## Sr$_3$B$_6$O$_{11}$F$_2$(10$\bar{2}$) surface (space group No. 4)
r²SCAN results
specific surface energy: 0.81 J/m2

## B2 RuGa(221) surface (space group No. 221)
r²SCAN results
specific surface energy: 2.14 J/m2

## LiCuIn2Se4 (space group I-4), (101) surface
r²SCAN results
specific surface energy: 0.43 J/m2

## W2Al3Ge (space group C2), (001) surface
r²SCAN results
specific surface energy: 1.97 J/m2

## palladium cadmium silicide (Pd$_4$CdSi$_2$) (space group No. 136), (111) face
r²SCAN results
specific surface energy: 1.21 J/m2

## intermetallic CsKSnBi(111) surface (space group No. 57)
r²SCAN+rVV10 results
specific surface energy: 0.33 J/m2

## intermetallic Ba$_2$Ag$_5$Sn$_3$(111) surface (space group No. 99)
r²SCAN+rVV10 results
specific surface energy: 0.85 J/m2

## Ca$_3$SiO$_4$Cl$_2$(100) surface (space group No. 14)
r²SCAN results
specific surface energy: 0.56 J/m2

## strontium titanium oxide (Sr$_2$Ti$_6$O$_{13}$) (space group No. 12), (20$\bar{1}$) face
r²SCAN results
specific surface energy: 0.83 J/m2

## B2 CaPd(111) surface
r²SCAN results
specific surface energy: 0.90 J/m2

## gamma-zinc phosphate(011) surface
r²SCAN results
specific surface energy: 0.56 J/m2

## BeCdGe$_2$As$_4$(103) surface (space group No. 82)
r²SCAN results
remark: may be polar
specific surface energy: 0.72 J/m2